Computed values

amorphous In-Ga-Zn oxide (In:Ga:Zn = 1:3:6), O atom (bonded to 4 Zn; 3.34 Å from the defect) at interstitial H (charge +1; as a hydroxyl; nearest metals Zn at 2.5 Å, Ga at 2.7 Å, In at 2.8 Å, Zn at 3.0 Å and Zn at 3.1 Å) by r2SCAN meta-GGA (remark: not checked against measurements; a learned potential made the glass; without the cell's charged background, about 0.2 eV higher per unit of positive charge; with the core hole its sign may differ) -> O 1s XPS binding energy shift (initial-state approximation) referenced to the mean of all O sites in the defect-free film 0.36 eV, ΔE_B(O 1s, initial state) with respect to the same site in the defect-free cell 0.09 eV
β-ZrF4(100) with one ZrF4 adunit, reaction ZrI* + F* + HI(g) → ZrI2* + HF(g) at the added Zr atom (originally bonded to 6 F), 1.54 nm² cell by RPBE//r²SCAN+rVV10 (remark: not checked against measurements) -> reaction energy of the ligand's uptake 0.53 eV
the gas-phase ion-pair formation e⁻ + MoO2H(iPr-amd) → Mo(O)H(iPr-amd)⁺ + O⁻ + e⁻, iPr-amd: N,N'-diisopropylacetamidinato by ωB97M-V//ωB97X-D3(BJ) (remark: not checked against measurements) -> 0 K thermochemical limit for the reaction 11.21 eV
dimerized Si0.5Ge0.5(100) with OH at the Si end and H at the Ge end of each dimer, on alternating sides of the row, etch step (*Ge)2(*GeH)Si(OH) + HF(g) + H2O(g) → (*Ge)(*GeH)SiF(OH) + *GeH + H2O(g) (HF breaking the Si-Ge back bond, with H2O as the proton's relay), at the Si that starts bonded to O at 1.66, Ge at 2.39, Ge at 2.39 and Ge at 2.46 Å, whose 2.39 Å bond breaks, 1.22 nm² cell by r²SCAN+rVV10 (remark: this method missed its lab check on barriers; a lower path may exist; one random arrangement of the alloy) -> activation energy from the adsorbed state 1.58 eV, transition-state energy relative to the separated reactants 0.26 eV, reverse activation energy relative to the adsorbed products 1.60 eV